DFT results

We ran MACE-MPA-0+D3(BJ) (machine-learned potential) on the cesium chromium telluride Cs4CrTe4 [I-42m] and found that its G_Hill is 7.62 GPa, its VRH Young's modulus is 19.43 GPa, its elastic stiffness coefficient c11 is 23.09 GPa, its elastic stiffness coefficient c12 is 7.21 GPa, its elastic stiffness coefficient c13 is 7.68 GPa and its elastic stiffness coefficient c33 is 42.21 GPa. We ran PET-OMAD-S (machine-learned potential) on GaAl4P4As [R3m] and found that its G_Hill is 41.34 GPa, its VRH Young's modulus is 105.5 GPa, its elastic stiffness coefficient c11 is 142.7 GPa, its elastic stiffness coefficient c12 is 51.53 GPa, its elastic stiffness coefficient c13 is 42.02 GPa and its elastic stiffness coefficient c33 is 151.2 GPa. We ran MACE-MPA-0 (machine-learned potential) on Ir3NiSi2 [Fmmm] and found that its G_Hill is 80.82 GPa, its VRH Young's modulus is 214.6 GPa, its maximum zone-centre vibrational frequency of the computational cell is 369.2 1/cm, its total energy with respect to the P-4m2-ordered phase is 15.47 meV atom⁻¹, its ν_VRH is 0.328 and its longitudinal sound speed in the polycrystalline material is 4.883 km s⁻¹. We ran PET-OMat-S (machine-learned potential) on Mg2LuAu2Ga2 intermetallic [R-3m] and found that its G_Hill is 32.57 GPa, its VRH Young's modulus is 85.04 GPa, its elastic stiffness coefficient c11 is 142.4 GPa, its elastic stiffness coefficient c12 is 66.49 GPa, its elastic stiffness coefficient c13 is 51.30 GPa and its elastic stiffness coefficient c33 is 75.63 GPa. We ran SevenNet-0 (machine-learned potential) on FeCo2Ni9 intermetallic [P4/mmm] and found that its G_Hill is 64.82 GPa, its VRH Young's modulus is 174.6 GPa, its elastic stiffness coefficient c11 is 240.2 GPa, its elastic stiffness coefficient c12 is 166.2 GPa, its elastic stiffness coefficient c13 is 165.2 GPa and its elastic stiffness coefficient c33 is 236.7 GPa. We ran EAM (force field) on Ag5Cu3 intermetallic [I4mm] and found that its G_Hill is 33.22 GPa, its VRH Young's modulus is 90.93 GPa, its elastic stiffness coefficient c11 is 144.1 GPa, its elastic stiffness coefficient c12 is 99.42 GPa, its elastic stiffness coefficient c13 is 105.9 GPa and its elastic stiffness coefficient c33 is 129.6 GPa. We ran PET-MAD-S 1.6+D3(BJ) (machine-learned potential) on Li5HF4 [R-3m] and found that its G_Hill is 55.01 GPa, its VRH Young's modulus is 129.5 GPa, its elastic stiffness coefficient c11 is 145.6 GPa, its elastic stiffness coefficient c12 is 31.29 GPa, its elastic stiffness coefficient c13 is 25.06 GPa and its elastic stiffness coefficient c33 is 147.9 GPa. When Fr3HCl2 [P-3m1] is calculated with DFT-r2SCAN, the G_Hill is 5.50 GPa, the VRH Young's modulus is 14.19 GPa, the elastic stiffness coefficient c11 is 17.31 GPa, the elastic stiffness coefficient c12 is 6.52 GPa and the elastic stiffness coefficient c13 is 9.34 GPa. We ran DFT-r2SCAN on Hg3STe2 [P3m1] and found that its G_Hill is 12.06 GPa, its VRH Young's modulus is 33.10 GPa, its elastic stiffness coefficient c11 is 59.02 GPa, its elastic stiffness coefficient c12 is 38.34 GPa, its elastic stiffness coefficient c13 is 29.81 GPa and its elastic stiffness coefficient c33 is 76.56 GPa. We ran MACE-MPA-0+D3(BJ) (machine-learned potential) on As4SeO7 [P-1] and found that its G_Hill is 10.20 GPa, its VRH Young's modulus is 26.70 GPa and its ν_VRH is 0.308. When ZrRu2N [P4/nmm] (on the lattice of ZrNb2N) is calculated with DFT-r2SCAN (remark: doubtful), the G_Hill is 64.43 GPa, the VRH Young's modulus is 160.4 GPa, the elastic stiffness coefficient c11 is 200.9 GPa, the elastic stiffness coefficient c12 is 50.69 GPa, the elastic stiffness coefficient c13 is 78.96 GPa and the elastic stiffness coefficient c33 is 132.8 GPa. We ran PET-OMAD-S (machine-learned potential) on the barium strontium platinum silicide BaSrPt2Si2 [P-6m2] and found that its G_Hill is 22.95 GPa, its VRH Young's modulus is 62.62 GPa, its elastic stiffness coefficient c11 is 132.6 GPa, its elastic stiffness coefficient c12 is 99.55 GPa, its elastic stiffness coefficient c13 is 43.88 GPa and its elastic stiffness coefficient c33 is 91.63 GPa. When Pd5SnGa intermetallic [P4/mmm] is calculated with PET-OMAD-S (machine-learned potential), the G_Hill is 55.79 GPa, the VRH Young's modulus is 149.7 GPa, the elastic stiffness coefficient c11 is 215.9 GPa, the elastic stiffness coefficient c12 is 119.8 GPa, the elastic stiffness coefficient c13 is 135.0 GPa and the elastic stiffness coefficient c33 is 203.6 GPa. We ran PET-MAD-S 1.6 (machine-learned potential) on Ca3ScAu4 intermetallic [P4/mmm] and found that its G_Hill is 25.78 GPa, its VRH Young's modulus is 67.56 GPa, its elastic stiffness coefficient c11 is 90.88 GPa, its elastic stiffness coefficient c12 is 46.87 GPa, its elastic stiffness coefficient c13 is 42.08 GPa and its elastic stiffness coefficient c33 is 90.10 GPa. We ran PET-MAD-S 1.6 (machine-learned potential) on Y3Hg2Al7 intermetallic [R-3m] and found that its G_Hill is 32.55 GPa, its VRH Young's modulus is 86.02 GPa, its elastic stiffness coefficient c11 is 130.8 GPa, its elastic stiffness coefficient c12 is 50.36 GPa, its elastic stiffness coefficient c13 is 56.37 GPa and its elastic stiffness coefficient c33 is 135.3 GPa. We ran PET-OMat-S (machine-learned potential) on the magnesium mercury zinc telluride MgHg2Zn2Te5 [C222] and found that its G_Hill is 16.20 GPa, its VRH Young's modulus is 42.34 GPa, its maximum zone-centre vibrational frequency of the computational cell is 245.7 1/cm, its total energy with respect to the I-4m2-ordered phase is 0.200 meV atom⁻¹, its ν_VRH is 0.307 and its longitudinal sound speed in the polycrystalline material is 3.130 km s⁻¹.